First-principles data

| crystal | space group | case | functional | result | expt. |
|---|---|---|---|---|---|
| orthorhombic ordered In0.75Ga0.25P | Pmm2 | +3% biaxial strain in the (001) plane, other dimensions held | GGA-PBEsol | mean nearest-neighbour distance 2.501 Å; minimum first-shell distance around In 2.571 Å; longest In bond length in the first coordination shell 2.612 Å | - |
| cubic K2TaNbO6 | Fm-3m | - | GW (G₀W₀@PBEsol) | calculated Eg 3.02 eV | KTa0.5Nb0.5O3 (alloy): band gap 3.6 eV |
| cubic Nb6AlSb | Pm-3 | +1.5% uniaxial strain along [111] | GGA-PBE | density of states N(E) averaged over approximately EF ± 0.2 eV 1.360 states/eV per atom; E_strained − E_unstrained 0.920 meV per atom; uniaxial stress (+ tensile, − compressive) 1.602 GPa | - |
| tetragonal EuZrO2Cl2 | P4mm | - | GGA-PBEsol | maximum local spin moment 6.489 μ_B | - |
| rhombohedral Hf4WSi5 | R-3m | at 12 GPa | GGA-PBEsol | density of states N(E) averaged over approximately EF ± 0.2 eV 0.325 states/eV per atom | - |
| monoclinic YLuSi2O7 | C2 | +0.8% biaxial strain in the (001) plane | GGA-PBE | effective mass of electrons 0.49 m_0 | - |
| γ-germanium nitride | Fd-3m | - | mBJ | calculated Eg 3.50 eV | - |
| thortveitite (scandium disilicate) | - | -3% biaxial strain in the (001) plane | GGA-PBE | calculated Eg 4.44 eV | - |
| tetragonal Sr2SnTiO6 | I4/m | - | GGA-PBE | V/N 13.2 Å³/atom | - |
| rhombohedral Mn2SnTiO6 | R3 | - | GGA-PBE | effective mass of electrons 0.47 m_0 | - |
| MnZnSe2 | C2/m | +2% biaxial strain in the (001) plane | GGA-PBEsol | unit cell dimension a 6.690 Å; unit cell dimension b 3.838 Å; lattice constant c 5.919 Å; density 6.081 g/cm^3; mean nearest-neighbour distance 2.666 Å; minimum first-shell distance around Zn 2.665 Å | unstrained Zn0.5Mn0.5Se (alloy, wurtzite, P63mc): density 4.7869 g/cm³ (X-ray density, X-ray diffraction) |
| orthorhombic Cu3CSe | Pmmm | +1% uniaxial strain along [100] | GGA-PBE | density of states N(E) averaged over approximately EF ± 0.2 eV 0.795 states/eV per atom; E_strained − E_unstrained 0.386 meV per atom; uniaxial stress (+ tensile, − compressive) 0.766 GPa | - |